Calculated properties

When the (100) GeNiPdSi surface (Pmn2$_1$, #31) (d$_{slab}$ = 8.4 Å) is calculated with MACE-MPA-0 (machine-learned potential), the surface energy is 1.32 J m⁻².